RPBE ΔSCF on r2SCAN+rVV10 geometries run on bare (0001)-oriented ruthenium surface, C atom (in C8H8O2Ru; bonded to H, 2 C and Ru; one of 4 alike) of reacted tricarbonyl(1,3-cyclohexadiene)ruthenium (split into C8H8O2Ru (on Ru) and CO (on Ru)), coverage 0.99 per nm² (remark: not checked against measurements; other products may be lower; a charge-transfer final state, so the main line may lie higher) finished: core-level C 1s binding-energy shift (relative to C bonded to H, 2 C and Ru in gaseous Ru(chd)(CO)3, 1.43, 1.51 and 2.22 Å from its heavy neighbours, after adding the adsorbate-free surface's work function) = -1.17 eV
harmonic transition-state theory on optB88-vdW//rev-vdW-DF2 run on the reaction CO* → C* + O* on Rh(111) precovered with 4.0 CHC per nm², 1.01 nm² cell (remark: the same calculation in rev-vdW-DF2 missed its lab check on clean surfaces' barriers; the barrier may be too high, as the path starts above the reactants' lowest state; the surface itself rearranges; the layer rearranges into a higher form than its reference, and a lower one may exist) finished: decadic logarithm of the reactive sticking coefficient at 300 °C in the absence of blocking by the layer = -16.2
ωB97M-V/SMD//B3LYP-D4 run on F⁻-mediated splitting of GeH2(OH)-SiH3 (SiGe model cluster) at its Ge–Si bond under aqueous conditions, 3 further explicit waters, etchant at 1 mol/L, associative path (remark: this method missed its lab check; ωB97M-V's barriers for Ge and SiGe are far above those from measured etch rates) finished: overall free-energy barrier ΔG‡ (25 °C, largest climb from the reactants or any earlier minimum) = 136.4 kJ mol⁻¹, log10 of the pseudo-first-order Eyring rate constant per bond in s⁻¹ at 25 °C and 1 mol/L etchant = -11.1, decimal logarithm of the second-order Eyring rate coefficient per bond in dm³ mol⁻¹ s⁻¹ at 25 °C and infinite dilution = -11.1
ωB97M-V without VV10//ωB97X-D3(BJ) run on gaseous tBuBr, name: tert-butyl bromide finished: electric dipole moment = 2.25 D, mean static electronic polarisability = 11.1 Å3
r2SCAN+rVV10 run on hydrogen-free a-SiOC containing 9 at.% carbon (Si42C10O64 cell), reaction Si-O + H2 → Si-H + H-O of one molecule with one Si-O bond, at one 1.68 Å bond picked for a low product, with the attacked Si bonded to 3 O and 1 C, and the leaving O to 2 Si at an angle of 125° to the bond, at the transition state (remark: the glass is a bond-switching model) finished: Bader charge on Si at the site of attack = 3.06 e, Bader charge of the leaving oxygen = -1.52 e, net atomic charge of the molecule's attacking H from Bader analysis = -0.48 e, transferred-H Bader charge = 0.43 e
r²SCAN run on O_i in a-InGaZnO4, at a site where it rests at charge 0 as a peroxide ion, with O bonded to Ga at 1.95 Å, In at 2.29 Å, and O bonded to Ga at 1.90 Å, Zn at 1.97 Å, Fermi level at the conduction band minimum, against ½O2 (remark: a learned potential made the glass; not checked against measurements, and a related check on crystals missed; one site in one model) finished: energy of formation for charge state 0 = 0.73 eV, energy of formation for charge state -2 = -0.54 eV
HISS run on 4H-silicon carbide, V_C–V_Si complex, on the hexagonal site of Si and the quasi-cubic site of C, net spin 2 μB at charge 0 and 1 μB at charge -1, in a metastable form at charge -1 (remark: the spin is unsure; this method missed its lab check) finished: (-/0) defect level above the top of the valence band = 2.34 eV, (-/0) defect level below the bottom of the conduction band = 1.34 eV
GGA-PBEsol run on Ruddlesden-Popper Ba3Hf2O7, (001) film at 0% biaxial strain, space group I4/mmm, the ideal Ruddlesden-Popper cell's axes a ≤ b, single domain at 0 K and fixed strain (remark: not checked against measurements) finished: Tr(ε_static)/3 = 35.2, static relative permittivity along the film normal = 23.3, static dielectric tensor component ε_aa = 41.1, b-axis static dielectric constant = 41.1, c-axis static κ = 23.3
r2SCAN+rVV10 run on Si5H12 on the (101) face of low-cristobalite SiO2 bearing 4.9 single silanol groups per nm², coverage 0.61 per nm², intact finished: vacuum energy level shift on adsorption = 0.03 eV
r²SCAN run on beta-silicon nitride, Si_N, on the N site with 3 Si neighbours at a mean 1.74 Å, net spin 1 μB at charge 0 and 0 μB at charge -1, in a metastable form at charge 0 (remark: one charge is never the lowest (negative U); such values missed their lab check) finished: relaxation energy in charge state 0, from the equilibrium geometry of charge state -1 = 0.96 eV, Huang–Rhys factor S for relaxation in charge state 0 from the geometry of charge state -1 = 33, 1D effective phonon energy ħΩ, charge 0, 0/-1 CCD = 24 meV, relaxation energy in charge state -1, from the equilibrium geometry of charge state 0 = 1.12 eV, Huang–Rhys factor S for relaxation in charge state -1 from the geometry of charge state 0 = 35, 1D effective phonon energy ħΩ, charge -1, 0/-1 CCD = 28 meV
PBE0-D3(BJ)//ωB97M-V run on gas-phase reaction SiH3Br → SiH2 + HBr (remark: the same calculation in ωB97M-V missed its lab check on main-group barriers; the saddle lies below the separated products) finished: ΔH‡_298 (single step) = 282.0 kJ mol⁻¹
HSE06 run on diamond-cubic germanium, Pt_Ge (remark: an unsure finite-size correction; spin-orbit coupling matters here, and is left out; less sure for a partly filled d or f shell; a charge may not be stable; this method missed its lab check) finished: (2-/-) defect level above the top of the valence band = 0.76 eV, (2-/-) defect level below the bottom of the conduction band = 0.00 eV; vs measured: Ge (Fd-3m): defect level above the valence band = 0.5 eV (single crystal, for Pt, acceptor, second level), defect level below the conduction band = 0.2 eV (for Pt, second acceptor level)